HSE06 on r2SCAN+rVV10 geometries run on wurtzite GaN co-doped with Ca (8.33% of cation sites) and Si (8.33% of cation sites), stress-free, one Ga40Ca4Si4N48 SQS, homogeneous ferroelectric reversal along the path through the layered-hexagonal nonpolar reference finished: computed band gap (at the transition state) = 2.67 eV
r²SCAN run on Mg at the Σ3 (112)[1-10] symmetric tilt grain boundary in fcc Cu, substituting on the most open Cu site, one solute atom per 0.63 nm² (remark: this method missed its lab check) finished: segregation energy from a substitutional site in bulk Cu (negative if bound) = -0.27 eV
PBEsol run on otherwise H-covered Si(001)-2×1, band of the Ge-Si stretch of SiH3 bonded to Ge (mixed with the motion of the slab's own bonds; one mode per cell) at the reacting site after the step Si2H6(g) → SiH3* + SiH3* (at the two atoms of one dimer (bare Si and bare Ge)), 2.4 nm² cell (remark: the product may have lower forms) finished: harmonic wavenumber = 344 cm-1
transition-state theory on r2SCAN+rVV10 run on α-cristobalite SiO2(101) with 4.9 single silanols per nm², reaction O-H* + SiMeCl3 → O-SiMeCl2* + HCl (first ligand exchange), 1.63 nm² cell (remark: this method missed its lab check on barriers) finished: log10 of the rate constant of crossing the barrier in s⁻¹ (from the adsorbed state, 300 °C) = 4.1, log10 of the rate constant of crossing the barrier in s⁻¹ (from the adsorbed state, 400 °C) = 5.2
transition-state theory on r2SCAN+rVV10 run on clean Ru(0001), reaction AlMe3 → AlCH3* + CH3* + CH3* (in which further bonds part too; AlMe3 = trimethylaluminium), in-plane cell area 1.01 nm², pressure of the gas 10 Pa (remark: this method missed its lab check on sticking probabilities; an upper limit; no saddle was found) finished: log10 of the reaction probability per collision (250 °C) = 0.0
ωB97X-D3(BJ) run on gaseous Ga(EtCp)Me⁺, singlet, cation of: (ethylcyclopentadienyl)(methyl)gallium finished: Hirshfeld charge on the Ga atom = 0.59 e, Hirshfeld charge on the ethylcyclopentadienyl ligand = 0.37 e, Hirshfeld charge on the methyl ligand = 0.04 e
r²SCAN run on cubic boron monoarsenide, antisite As on the B sublattice (AsB), lowest-energy structure taken separately for each charge (remark: not checked against measurements) finished: isotropic principal value of the elastic dipole (positive if it expands the crystal) (charge +1, Fermi level at the valence band top) = 15.9 eV
PBEsol run on monoclinic polymorph of HfO2 (space group P21/c), epitaxially strained to the (101) plane of the polar phase at -2% biaxial strain, in its own lowest-energy orientation (remark: not checked against measurements; the monoclinic phase is strongly distorted) finished: shortest edge of the pseudocubic cell = 4.917 Å, middle edge of the pseudocubic cell = 5.177 Å, longest edge of the pseudocubic cell = 5.470 Å
DD-PBE0 on HSE06 geometries run on bixbyite In2O3 (Ia-3), N on O's site next to interstitial F, charge -1, spin 1/2, about C1 symmetry (remark: a lower, rearranged state exists) finished: net spin on all the F atoms = 0.00 electrons, net spin on all the In atoms = 0.00 electrons, net spin on all the N atoms = 0.85 electrons, net spin on all the O atoms = 0.16 electrons
HSE06 ΔSCF on r2SCAN geometries run on a-In–Ga–Zn–O with cation ratio In:Ga:Zn = 4:1:1, In atom (with a share of the trapped electrons; neighbours O at 2.14, 2.23 and 2.27 Å; nearest metal In at 2.88 Å; 3.55 Å from the defect) at interstitial H (charge -1; as a hydroxyl; nearest metals Zn at 2.2 Å, In at 2.4 Å, In at 2.6 Å, Ga at 2.7 Å and Zn at 3.2 Å) (remark: not checked against measurements; a learned potential made the glass; the structure isn't a minimum in HSE06; metals trap two of the electrons, and in HSE06 such forms are almost never as stable as charge +1; includes a lasting rearrangement of the glass; without the cell's charged background, about 0.2 eV higher per unit of positive charge) finished: core-level In 3d binding-energy shift (relative to its element's mean in the defect-free film) = -0.20 eV
transition-state theory on optB88-vdW//r2SCAN+rVV10 run on beta-Si3N4 (0001) with 6.0 OH and 6.0 NH groups per nm², reaction O-[C3H9Si]* + Ru(EtCp)2 → O-Ru(EtCp)* + [C3H9Si]EtCp (Ru(EtCp)2 = bis(ethylcyclopentadienyl)ruthenium) at a full inhibitor layer of (dimethylamino)trimethylsilane (bound by SiMe3(NMe2) + H* → SiC3H9* + C2H7N; 2.0 per nm²), less one molecule per cell,, in-plane cell area 1.50 nm², pressure of the gas 10 Pa (remark: not checked against measurements; from a constrained structure, not a true saddle; the slab has a lower form; with estimated vibrations) finished: log10 of the rate constant of the reaction from the adsorbed state in s⁻¹ (250 °C) = -42.5
ωB97M-V/SMD//B3LYP-D4 with no outer waters run on [Ru(C5H7O2)(OH)(H2O)3]⁺(aq), octahedral, doublet, ligand bound by 2 carbonyl O; ligand, in any protonation state: acetylacetonate finished: lowest Wiberg bond order from Ru to the ligand's carbonyl O = 0.39, highest Wiberg bond order from Ru to the ligand's carbonyl O = 0.43, Wiberg bond order from Ru to hydroxide = 0.68, lowest Wiberg bond order from Ru to water = 0.27, highest Wiberg bond order from Ru to water = 0.35
a collision-limit estimate on PBE0-D3(BJ) run on gas-phase reaction In(NMe2)3 → In(NMe2)2 + NMe2 (remark: not checked against measurements) finished: log10 of an upper bound on the high-pressure rate constant in s⁻¹ (200 °C) = -2.8, log10 of an upper bound on the high-pressure rate constant in s⁻¹ (300 °C) = 1.2, log10 of an upper bound on the high-pressure rate constant in s⁻¹ (400 °C) = 4.0
r2SCAN+rVV10 on rescaled rev-vdW-DF2 geometries run on Sn in place of one Si atom 3.1 Å below the Si-terminated C54-TiSi2(111) surface, axes a < b < c (remark: the same calculation in rev-vdW-DF2 missed its lab check on pure metals; the clean surface is partly reconstructed) finished: substitution energy (Sn taken from solid α-Sn, Si returned to solid Si) = 1.27 eV, segregation energy (from the like site 4.4 Å deep, negative if this site is favored) = -0.08 eV
RPBE on r2SCAN+rVV10 geometries run on Na adatom on a free-standing 1H-WS2 monolayer with two neighbouring V_S2 column vacancies, top and bottom S missing in each (remark: the same calculation in r2SCAN+rVV10 missed its lab check) finished: binding energy (at its deepest site, against the free atom, positive if bound) = 2.00 eV, energy relative to the free atom (at the transition state for passing through) = 3.12 eV, energy relative to an adatom on the pristine sheet (at its deepest site) = -1.59 eV, energy relative to an adatom on the pristine sheet (at the transition state for passing through) = 3.53 eV
HSE06 run on a Si vacancy near the interface of SiO2 on Si(110), 1.0 Å into the Si from interface 1, at a site bonded to 1 O + 3 Si (remark: one site in one model; this method missed its lab check) finished: isotropic Si-29 hyperfine coupling of the atom with the most spin (charge state +1) = -274.7 MHz